DFT results

| compound | symmetry | system | functional | remark | result | experiment |
|---|---|---|---|---|---|---|
| monoclinic Ba$_{5}$BiO$_{7}$ | No. 12 | neutral barium vacancy defect (Vac$_{Ba}$) | r2SCAN+rVV10 | - | vacancy-induced Δμ$_{tot}$ 0.72 μ_B | - |
| tetragonal BaNd$_{5}$Te$_{8}$ | No. 82 | - | r2SCAN+rVV10 | 51% if the elements aren't told apart | area fraction of the dominant facet family in the Wulff shape 27 % | - |
| rhombohedral Mn$_{2}$ScTaO$_{6}$ | No. 146 | - | r2SCAN+U | - | net magnetic moment μ 0.00 μB/atom | - |
| orthorhombic tantalum | No. 62 | - | r2SCAN | - | density 16.59 g/cm3; crystal binding energy relative to isolated atoms 7.92 eV per atom; N(E$_{F}$) 1.183 per eV per atom | Ta (Im-3m): density = 16.65 g/cm³ (initial density of shock-compression samples), cohesive energy = 8.1 eV per atom (0 K) |
| tetragonal SrCu$_{2}$Si$_{2}$ | No. 139 | - | r2SCAN | - | net magnetic moment μ 0.00 μB/atom | - |
| orthorhombic Ti$_{9}$W$_{2}$O$_{24}$ | No. 21 | - | r2SCAN+U | - | formation enthalpy -3.01 eV per atom | - |
| monoclinic Rb$_{2}$Cu$_{3}$O$_{4}$ | No. 12 | - | r2SCAN+U+rVV10 | - | shear elastic modulus 22 GPa; tensile modulus 58 GPa | - |
| tetragonal hafnium monosilicide | No. 139 | - | r2SCAN | - | formation enthalpy -0.26 eV per atom | HfSi (Pnma): formation enthalpy = -142 kJ/mol (298 K) |
| triclinic Cr$_{8}$O$_{21}$ | No. 2 | - | r2SCAN+U | - | incompressibility 29 GPa | - |
| CdZnTe2 | Pna21 | - | r2SCAN+rVV10 | - | formation enthalpy -0.52 eV per atom | - |
| trigonal Sc$_{4}$Sn$_{2}$N$_{3}$ | No. 164 | - | r2SCAN | - | volume per atom 15.2 Å³ per atom | - |
| rhombohedral NaTi$_{2}$TaC$_{2}$O$_{2}$ | No. 166 | - | r2SCAN | - | volume per atom 10.6 Å³ per atom | - |
| CoBe | Pm-3m | - | r2SCAN | - | maximum local magnetic moment 0.51 μ_B; saturation magnetic polarisation J$_{s}$ 0.31 T; magnitude of the spin polarization at the Fermi level 64 %; energy of the lowest non-ferromagnetic order relative to the ferromagnetic state 13.3 meV per magnetic atom | - |
| Cs2BeSiTe4 | C2 | - | DD-RSH-CAM with spin-orbit coupling | - | theoretical bandgap difference (lowest direct − fundamental, DD-RSH-CAM) 0.11 eV | - |
| monoclinic KTlTiO$_{3}$ | No. 11 | - | HSE06 | - | theoretical minimum direct band gap 2.67 eV; theoretical band gap in the presence of spin-orbit coupling 2.42 eV | - |
| rhombohedral Sc$_{7}$C$_{2}$O$_{6}$ | No. 166 | - | r2SCAN | - | shear elastic modulus 95 GPa; tensile modulus 240 GPa | - |